Compound & Symmetry & System & Theory & Remark & Surface energy [J m-2] \\
\hline
TaRhNiCu & I-4m2 & (100) surface, 3.8 Å slab & PBEsol & - & 2.73 \\
ZrNb$_{2}$N & P4/nmm & (101) surface, 9.4 Å slab & HISS & doubtful: it includes the strain energy of another functional's geometry & 2.60 \\
Cu$_{2}$SnS$_{3}$ & Imm2 & (010) surface, 5.7 Å slab & r²SCAN+SOC & - & 0.37 \\
MgZn2S2Te & Imm2 & (100) surface, 8.0 Å film & PET-OMat-S (machine-learned potential) & - & 0.26 \\
Hf$_{5}$TaC$_{6}$ & C2/m & (010) surface, 9.7 Å slab & HSE06 & doubtful: it includes the strain energy of another functional's geometry & 3.78 \\
Zr3Nb2N5 & C2/m & (100) surface, 13.8 Å film & WC & doubtful: it includes the strain energy of another functional's geometry & 2.84 \\
Ti$_{2}$CuAl$_{3}$ & P6$_{3}$/mmc & (10-10) surface, 8.9 Å slab & PBEsol & - & 1.88 \\
Ir$_{2}$PdGa$_{3}$ & P4/mmm & (110) surface, 6.2 Å slab & HISS & doubtful: it includes the strain energy of another functional's geometry & 1.78 \\